Crystal, Symmetry, Theory, Remark, Electron band mass [m_0]
Cd2Pb2Se5Zn, R3m, optB86b-vdW, -, 0.56
AlC2O6Rb, R-3, r2SCAN, -, 1.40
Ga6InP7, Imm2, AM05, doubtful, 0.32
BaO6SrZr2, P-6m2, PBEsol, -, 0.61
Ca5OSb2Te, P4/mmm, r2SCAN, -, 0.26
Cu3RbSe2, P-3m1, HLE17, -, 0.58
BiCa2Mg2P2SbSr2, Cm, PBEsol, -, 0.29
As2Mg, I4122, r2SCAN, -, 0.16
Zn3STe2, P3m1, r2SCAN, -, 0.16
Ag3FO4Se, P-43m, HISS, -, 0.41
Li2Mg2AlGaO6, C2, r2SCAN, -, 0.40
In2S2Se, R-3m, r2SCAN+rVV10+SOC, -, 0.24